Calculated properties

Crystal, System, Functional, Remark, Result
wurtzite AlN(0001) film sandwiched between two Mo(111) electrodes under short-circuit boundary conditions, "8 cation planes thick, bcc Mo strained to fit the film, abrupt single-domain model, at the interface that the polarization points away from", r2SCAN+rVV10, not checked against measurements; an electrode reconstructed, "interfacial N–Mo contact density (N in the film, Mo in the electrode) 14.7 per nm²; shortest N(film)–Mo(electrode) distance 1.97 angstrom; mean contact distance between the film's nitrogen and the electrode's molybdenum atoms 2.36 angstrom; interfacial Al–Mo contact density (Al in the film, Mo in the electrode) 14.7 per nm²; shortest Al(film)–Mo(electrode) distance 2.62 angstrom; mean contact distance between the film's aluminum and the electrode's molybdenum atoms 2.95 angstrom"
a shorted capacitor of wurtzite Al0.86Sc0.14N (0001) between Mo(111) electrodes, "8 cation planes thick, ordered alloy with zigzag chains of the rarer cation, bcc Mo strained to fit the film, abrupt single-domain model, at the interface that the polarization points toward", r2SCAN+rVV10, not checked against measurements; the electrode is strained by up to 5.8%, "interfacial N–Mo contact density (N in the film, Mo in the electrode) 4.9 per nm²; shortest N(film)–Mo(electrode) distance 2.22 angstrom; mean contact distance between the film's nitrogen and the electrode's molybdenum atoms 2.34 angstrom; interfacial Al–Mo contact density (Al in the film, Mo in the electrode) 21.4 per nm²; shortest Al(film)–Mo(electrode) distance 2.54 angstrom; mean contact distance between the film's aluminum and the electrode's molybdenum atoms 2.85 angstrom"
"shorted Ga0.67Sc0.33N thin-film capacitor (wurtzite structure, (0001) orientation) with MoN(0001) electrodes terminated by molybdenum", "8 cation planes thick, ordered alloy with zigzag chains of the rarer cation, NiAs-type MoN strained to fit the film, single domain, at the interface that the polarization points away from", r2SCAN+rVV10, not checked against measurements; an interface reacted, "interfacial N–Mo contact density (N in the film, Mo in the electrode) 31.7 per nm²; shortest N(film)–Mo(electrode) distance 2.04 angstrom; mean contact distance between the film's nitrogen and the electrode's molybdenum atoms 2.10 angstrom; interfacial Ga–Mo contact density (Ga in the film, Mo in the electrode) 14.1 per nm²; shortest Ga(film)–Mo(electrode) distance 2.66 angstrom; mean contact distance between the film's gallium and the electrode's molybdenum atoms 2.81 angstrom"
wurtzite Al0.67Sc0.33N(0001) film sandwiched between two Mo(110) electrodes under short-circuit boundary conditions, "10 cation planes thick, ordered alloy with zigzag chains of the rarer cation, bcc Mo strained to fit the film, abrupt single-domain model, at the interface that the polarization points toward", r2SCAN+rVV10, not checked against measurements, "interfacial N–Mo contact density (N in the film, Mo in the electrode) 1.2 per nm²; shortest N(film)–Mo(electrode) distance 2.65 angstrom; mean contact distance between the film's nitrogen and the electrode's molybdenum atoms 2.65 angstrom; interfacial Al–Mo contact density (Al in the film, Mo in the electrode) 15.7 per nm²; shortest Al(film)–Mo(electrode) distance 2.75 angstrom; mean contact distance between the film's aluminum and the electrode's molybdenum atoms 2.94 angstrom"